We ran DFT (r2SCAN) on a rhombohedral BaHfB2O6(01-18) slab [R-3c, rhombohedral] and found that its surface energy per unit area is 0.8 J m⁻².
We ran DFT (r2SCAN) on an orthorhombic Nb3NaO8(001) slab [Pmmn, orthorhombic] and found that its surface energy per unit area is 0.2 J m⁻².